Simulation summary

## Pt2SnSiS2 (P21)
LAK results
remark: doubtful: it includes the strain energy of another functional's geometry
formation energy referenced to the Pca21 phases of PtSiS and PtSnS: 43.98 meV per atom

## Pt<sub>4</sub>S<sub>4</sub>Si<sub>3</sub>Sn (P1)
HSE06 results
remark: doubtful: it includes the strain energy of another functional's geometry
formation energy referenced to the Pca21 phases of PtSiS and PtSnS: 39.17 meV per atom